Simulation summary

La15MoO16Se4S8 (Pmm2) was studied in r2SCAN meta-GGA, where its rigidity modulus equals 34 GPa and its E equals 89 GPa.
BaCu3 (R-3m) was studied in r2SCAN meta-GGA, where its rigidity modulus equals 22 GPa and its E equals 58 GPa.
Within r2SCAN meta-GGA, molybdenum trioxide (R-3) is found to have a bulk modulus K of 48 GPa.
Within r2SCAN+rVV10, the (11-20) surface of Mg2Al2Si6C7O3 (P-3m1) is found to have a surface formation energy of 2.8 J m-2.
Within r2SCAN meta-GGA, Ba2TaP3 (Cmcm) is found to have a formation energy from the elements of -1.2 eV atom⁻¹.
Within r2SCAN+rVV10, the (311) surface of polonium dioxide (Fm-3m) (remark: perhaps lowered by a distortion) is found to have a surface formation energy of 0.8 J m-2.
CdZn2GeAs2S2 (I-4m2) was studied in r2SCAN meta-GGA, where its formation energy from the elements equals -0.6 eV atom⁻¹.
Within r2SCAN meta-GGA, YPd4AuHg (Cmmm) is found to have a magnetic moment per atom of 0.0 μB per atom.
NaSc2Ti4Nb4N11 (P63mc) was studied in r2SCAN meta-GGA, where its magnetic moment per atom equals 0.0 μB per atom.
Li7Ag2Ta15O44 (R3) was studied in r2SCANh, where its magnetic moment per atom equals 0.0 μB per atom.
Within r2SCAN meta-GGA, Ag13Ta12N11 (P-6m2) is found to have a magnetic moment per atom of 0.0 μB per atom.
Within HSE06 hybrid DFT, LaAcO2Te (Cmcm) is found to have a theoretical band gap of 2.9 eV.
Within r2SCAN meta-GGA, the (01-11) surface of BeHfN2 (P3m1) (remark: may be polar) is found to have a surface formation energy of 1.4 J m-2.
Within vdW-DF-cx, Bi2SeS3 (Cmc21) is found to have a formation energy from the elements of -0.3 eV atom⁻¹.
Within r2SCAN meta-GGA, the (011) surface of NaLiPtCuSn2 (P21/c) (remark: on (011), C next to Pt, O to Cu, Na and Sn) is found to have a dissociative adsorption barrier of gas-phase CO2 (r2SCAN) of 0.17 eV, a r2SCAN CO2* dissociation barrier of 1.11 eV, a r2SCAN TS energy for CO2 dissociation relative to the gas-phase molecule and clean surface of 0.17 eV and a CO2 dissociated-state energy with the fragments next to each other (r2SCAN meta-GGA) of -0.55 eV.
Within r2SCAN meta-GGA, TaNbN2 (Pmm2) is found to have a theoretical band gap of 0.0 eV.
Within r2SCANh, Ag14In6Ga7RhO28 (P-3) is found to have a formation energy from the elements of -1.3 eV atom⁻¹.
Within r2SCANh, Li4AuTa7O22 (R-3) is found to have a magnetic moment per atom of 0.0 μB per atom.
V4GaSiC2 (P-6m2) was studied in r2SCAN meta-GGA, where its formation energy from the elements equals -0.6 eV atom⁻¹.
Sc7SnN7 (P4/mmm) was studied in PBEsol, for its lowest face, where its surface energy γ equals 0.26 J m-2 and its Φ equals 3.65 eV.
Al2ZrSn4O13 (P2/m) was studied in HSE06 hybrid DFT, where its theoretical band gap equals 3.1 eV.
Ni2SiAs (P21/m) was studied in r2SCAN meta-GGA, where its D_calc equals 6.96 g/cm³, its energy relative to competing phases equals 84 meV/atom, its cohesion energy equals 4.55 eV atom⁻¹ and its DOS at the Fermi level equals 0.42 per eV per atom.
The (01-1) surface of TaNb38O40 (P1) was studied in r2SCAN meta-GGA, where its surface formation energy equals 1.9 J m-2.
Within HSE06 hybrid DFT, Ca3Hf2O7 (Cmc21) is found to have a theoretical direct gap Eg^dir of 6.26 eV and a theoretical energy gap including spin-orbit interaction of 6.14 eV.
Within r2SCAN meta-GGA, KNaLa2V2O8 (P4/nmm) is found to have an atomic volume of 13 A^3/atom.
Interstitial Ag in Sn4Se3S5 (R3m) was studied in r2SCAN+rVV10, where its relaxation volume of one Ag interstitial equals 13.2 Å^3 and its change in total magnetization of the cell upon insertion of one Ag atom equals 0.00 μB.
Within r2SCAN+rVV10, the (210) surface of half-Heusler TiCoSb (F-43m) (no spin) is found to have a surface formation energy of 2.4 J m-2.
Within r2SCAN meta-GGA, HgCdSi2As4 (I-4) is found to have an atomic volume of 24 A^3/atom.
EuTa7O19 (P-6c2) was studied in r2SCAN meta-GGA (remark: the magnetic order is undecided), where its largest atomic magnetic moment equals 6.04 μB, its net magnetization equals 0.21 T and its energy advantage of parallel spin alignment over the best alternative arrangement equals 0.0 meV per magnetic atom.
Within r2SCAN meta-GGA, BaTaReO7 (R-3) is found to have a bulk modulus K of 71 GPa.
Within r2SCAN meta-GGA, the (110) surface of Li4YbMg4 (I4/mmm) is found to have an Ead (intact N2, r2SCAN) of -1.75 eV.
TlGaO3 (Pna21) was studied in HSE06 hybrid DFT, where its atomic volume equals 13 A^3/atom.